DFT results

diamond cubic Si [Fd-3m], Au_Si-Cr_i associate, charge 0, spin 3/2, about C3v symmetry, nucleus: Si with 4 Si at 2.32 to 2.36 Å, 6.0 Å from the atom with the most spin, mean of 3 alike
functional: PBEsol on HSE06 geometries
remark: may be spin-contaminated; sensitive to the k-mesh; the isotropic part lacks core polarization
isotropic ²⁹Si hyperfine coupling a: 1.13 MHz
axial ²⁹Si hyperfine coupling b (A∥ = a + 2b): 0.50 MHz

α-quartz SiO2 [P3_221], Ge_Si-Cu_i associate, charge 0, spin 1/2, about C1 symmetry, nucleus: Si with 4 O at 1.61 to 1.62 Å, 2.78 Å from the atom with the most spin
functional: HSE06
remark: this charge is never the stable one; the isotropic part lacks core polarization
isotropic ²⁹Si hyperfine coupling a: -3.89 MHz
axial ²⁹Si hyperfine coupling b (A∥ = a + 2b): -1.85 MHz